{"compound": "Br1 Cl1 N2 Th2", "space_group": "P21/m", "system": "Se substituting for Br (Se_Br), sublattice concentration 1/4", "method": "r²SCAN", "substitution energy [eV]": 2.24}
{"compound": "Al1 As4 Ga3", "space_group": "Amm2", "system": "neutral H at an interstitial site (H_i), 32 atoms/cell", "method": "PBE", "largest shift of a host atom [Å]": 0.486}